crystal	symmetry	case	theory	remark	result
vanadium carbide (VC)	Fm-3m, cubic	H trapped at a vacancy of V, H next to 5 V, host C displaced off the lattice sites, including the vacancy's formation, H taken from H2 gas, removed V referred to the pure element	r2SCAN+rVV10 on rescaled r2SCAN geometries	not checked against measurements; run without spin, though r2SCAN would give the crystal moments	solution energy E_sol excluding zero-point energy 4.26 eV; zero-point-corrected dissolution energy (zero-point term from r²SCAN) 4.27 eV
(2×1) Si(001) with H termination everywhere else	-	band of the bend of GeH bonded to Ge and two Si (the higher in wavenumber of 2 such; one mode per cell) at the reacting site after the step H2O(g) → OH* + H* (at the two atoms of one dimer (bare Ge and bare Ge)), 2.4 nm² cell	DFT (PBEsol)	the product may have lower forms	harmonic vibrational frequency 541 cm-1
P63mc 4H-SiC with 2.08% Al occupancy of the C sublattice (1.0×10²¹ cm⁻³)	-	periodic array of neutral dopants, site beside 4 Si (hexagonal), at the undoped r2SCAN lattice, site symmetry 3m, no spin-orbit coupling	HSE06 on r2SCAN geometries	not checked against measurements; another form is close in energy, and other methods may prefer it	supercell magnetic moment per dopant atom 1 Bohr magnetons; local magnetic moment of Al 0.14 Bohr magnetons; magnetic moment on the neighbours of Al 0.20 Bohr magnetons
amorphous InGaZnO4 (cooled at 270 K/ps)	-	In atom (neighbours O at 2.00, 2.05 and 2.15 Å; nearest metal Zn at 3.01 Å; 1.62 Å from the defect) with the most spin in its sphere at an O vacancy (charge +1; the missing O was bonded to 1 In and 3 Zn; nearest metals In at 1.6 Å, Zn at 1.9 Å, Zn at 2.3 Å, Zn at 2.4 Å and Ga at 3.6 Å)	HSE06 on r2SCAN geometries	a learned potential made the glass; this form is never the stable one in HSE06	s-projected atomic spin population (PAW sphere) 0.083 electrons; p contribution to the atom's net spin in its projector augmented-wave (PAW) sphere 0.076 electrons; local d spin magnetization in the PAW sphere 0.010 electrons
β-Si3N4(0001) with 6.0 NH2/nm² and 6.0 NH/nm²	-	band of the twist of NH2 bonded to Hf and Si (mixed with the rock of NH2 bonded to Hf and Si; the lower in wavenumber of 2 such; one mode per cell) at the reacting site after the step N-HfCl3* + NH3 → N-HfCl2(NH2)* + HCl (earlier: HfCl4 binds at N-H and loses Cl as HCl), 1.5 nm² cell	r2SCAN+rVV10	not checked against measurements; the product may have lower forms	IR intensity per cell from the dynamic dipole normal to the surface 0.1 km/mol
TiO2 in the rutile structure with Al on 1 of the Ti sites and F on 1 of the O sites in 8 formula units	-	lowest arrangement found, (101) film clamped to the lattice of IrO2, space group P1, the ideal rutile cell's axes, single domain at 0 K and fixed strain	r2SCAN+rVV10 with PBEsol's Born charges and ε∞	this method missed its lab check; for one orientation of the dopants; undoped rutile TiO2 comes out much too soft	smallest eigenvalue of the static dielectric tensor 66.3; second-largest principal static dielectric constant 86.1; largest eigenvalue of the static dielectric tensor 116
antipolar Pbca ZrO2 co-doped with 6.25% Gd and 3.12% Ti on the cation sublattice and charge-compensated by 1.56% vacancies on the O sublattice	-	stress-free, one quasi-random Zr29Gd2TiO63 cell	DFT (LDA)	not checked against measurements	shortest axis of the pseudocubic unit cell 5.016 Å; second-longest pseudocubic lattice parameter 5.035 Å; long-axis lattice parameter of the pseudocubic cell 5.220 Å
1T-HfS2	-	P interstitial defect	r2SCAN+rVV10 with HSE06 band edges	a lower state may be missing	zero-phonon energy for hole capture at a centre of charge -1 1.03 eV; relaxation energy E_rel (hole capture, initial charge -1) 0.44 eV; mean energy of the phonons coupled to hole capture by a centre of charge -1 29 meV; lower bound to the Huang-Rhys S factor for hole capture at a centre in charge state -1 15.0; classical NMP hole-capture barrier (initial charge state -1) 0.20 eV; emission bandwidth at 300 K for hole capture by a center of charge -1 0.37 eV